First-principles data

At the HSE06 level, substitutional mercury on the copper site in tetragonal MgCu2GeTe4 (I-42m) (1 out of 10) shows a theoretical widest gap in the density of states around E_F of 0.736 eV and a theoretical gap between the highest occupied and lowest unoccupied levels of 0.000 eV. At the MS-PBEl level, VFe4AlSi2 (R-3m) shows a theoretical widest gap in the density of states around E_F of 0.870 eV and a theoretical gap between the highest occupied and lowest unoccupied levels of 0.870 eV. At the r²SCAN+D3(BJ) level, monoclinic PbCdBr2I2 (C2/m) (remark: doubtful) shows an effective mass of electrons of 0.38 m_e. According to LDA, a neutral copper vacancy (site 2 of 4) in monoclinic AgCu8In3 (Cm) (simulation box of 36 atoms) has a density of electronic states g(E) within roughly 0.4 eV on either side of the Fermi level of 0.375 states/eV per atom. According to PET-OMat-S (machine-learned potential), ThPtAl (P-62m) has an enthalpy of formation of -1.08 eV/atom. According to HSE06, cubic Sc6Ga2O (Fm-3m) has a ν_H of 0.279, a polycrystalline longitudinal sound velocity of 5.871 km s⁻¹, a polycrystalline transverse sound velocity of 3.251 km s⁻¹ and a θ_D from the mean sound velocity of 406.5 K. According to HSE06, tetragonal Zr2IrNi3Si4 (P-4m2) has a density of electronic states g(E) within roughly 0.4 eV on either side of the Fermi level of 0.270 states/eV per atom. According to LAK, substitutional silicon on the arsenic site in hexagonal LuPtAs (P6_3/mmc) (with 25% silicon) has a density of electronic states g(E) within roughly 0.4 eV on either side of the Fermi level of 0.330 states/eV per atom. At the r2SCAN level, orthorhombic V3WO8 (Immm) shows a density of electronic states g(E) within roughly 0.4 eV on either side of the Fermi level of 0.359 states/eV per atom, a spin polarization ratio near the Fermi energy of 98.77 % and a maximum site-projected spin moment of 1.685 μ_B. At the PBEsol level, orthorhombic ordered Sr1.5Ca0.5SnO4 (Amm2) shows an enthalpy of formation of -2.48 eV/atom. At the r2SCAN level, substitutional indium on the aluminum site in orthorhombic Ga3AlNP3 (Pmm2) (1 out of 4) shows a substitution energy E_sub of 1.13 eV. According to PBEsol, tetragonal CaCoNiGe2 (I-4m2) has a net magnetic moment μ of 0.14 μ_B/atom. At the MS1 level, tetragonal Mg2IrSi2 (P4/mbm) shows a density of electronic states g(E) within roughly 0.2 eV on either side of the Fermi level of 0.144 states/eV per atom. At the HSE06 level, substitutional antimony on the copper site in cubic SrCu3O4 (Pm-3n) (1 out of 12) shows a substitution energy E_sub of -0.96 eV. At the r2SCAN level, a neutral phosphorus vacancy in rock-salt ScP (Fm-3m) (simulation box of 32 atoms) shows an avg. 1NN radial relaxation around the defect (+ outward, − inward) of 0.066 Å and a largest atomic shift in the host crystal of 0.066 Å. At the r²SCAN+D3(BJ)-ATM level, substitutional fluorine on the oxygen site in orthorhombic CaBiO2I (Cmcm) (1 out of 12) shows a substitution energy E_sub of 0.53 eV. At the rVV10 level, substitutional molybdenum on the palladium site in trigonal HfPd2Te6 (P-3m1) (1 out of 8) shows a density of electronic states g(E) within roughly 0.4 eV on either side of the Fermi level of 0.508 states/eV per atom. At the rSCAN level, orthorhombic VMoIr10 (Imm2) (remark: doubtful: it includes the strain energy of another functional's geometry) shows an enthalpy of formation of -0.25 eV/atom. According to N12, the (100) surface of orthorhombic Ga2BiSbO8 (Cmmm) (9.7 Å slab) has a vacuum work function of 7.00 eV. According to DD-PBE0, substitutional hafnium on the zinc site in chalcopyrite ZnSiAs2 (I-42d) (with 10% hafnium) has a theoretical widest gap in the density of states around E_F of 0.841 eV, a total spin moment per cell of 2 μ_B and a maximum site-projected spin moment of 0.608 μ_B. In experiments on undoped ZnSiAs2 (chalcopyrite, I-42d), the band gap is 1.7 eV (298 K). At the MACE-MPA-0 (machine-learned potential) level, substitutional zirconium on the strontium site in cubic perovskite SrSiO3 (1 out of 8) shows a substitution energy E_sub of 2.04 eV. According to r2SCAN, a neutral native tin interstitial in trigonal V2SnO6 (P-31m) (simulation box of 27 atoms) has a largest atomic shift in the host crystal of 0.386 Å. According to r2SCAN, substitutional zinc on the copper site in tetragonal La3Cu4Al4 (I-42m) (1 out of 12) has a density of electronic states g(E) within roughly 0.4 eV on either side of the Fermi level of 0.498 states/eV per atom. At the r²SCAN+SOC level, substitutional molybdenum on the niobium site (site 3 of 4) in orthorhombic ordered Ta0.375Nb0.625P (Amm2) (1 out of 10) shows a substitution energy E_sub of 0.88 eV. According to r²SCANh, monoclinic TiCu3O4 (P2/m) has a theoretical widest gap in the density of states around E_F of 1.396 eV, a theoretical gap between the highest occupied and lowest unoccupied levels of 1.396 eV and a maximum site-projected spin moment of 0.711 μ_B. As measured, TiCu3O4 (phase not stated) has an optical gap of 2.15 eV ((Ahν)^1/2 plot, UV-Vis DRS Tauc plot). According to PET-OMat-S (machine-learned potential), monoclinic Ta5S8 (C2/m) has an enthalpy of formation of -1.00 eV/atom. At the SevenNet-l3i5 (machine-learned potential) level, a neutral nickel vacancy in tetragonal Pd3NiSe4 (P4_2/m) (32-atom host supercell, chemical potentials taken from the elemental phases) shows a ΔE_f of 0.94 eV. According to PBEsol, monoclinic Sc2Cr2CSi2 (C2/m) has an atomic volume of 13.9 Å³/atom. At the LDA level, the (100) surface of tetragonal In2AlPAs2 (I-4m2) (8.3 Å slab) shows an ionization potential of 5.29 eV. At the PBEsol level, the (110) surface of Sr3Pt4Ge2 (C2/m) (7.9 Å film) shows a density of electronic states g(E) within roughly 0.2 eV on either side of the Fermi level of 0.477 states/eV per atom. According to HSE12s, substitutional cobalt on the manganese site in a sheet of Ca2MnI6 (1 out of 4) has an EA of 3.26 eV. At the r2SCAN level, substitutional silicon on the carbon site (next to 3 Mo and 3 Ta) in trigonal Ta3MoC2 (P3m1) (1 out of 8) shows a lattice constant a of 3.144 Å, a length of lattice vector c of 9.779 Å, a doped-site bond distance d_avg, averaged over the 6 nearest neighbours of 2.328 Å and a relative change in mean atomic volume of 3.379 %.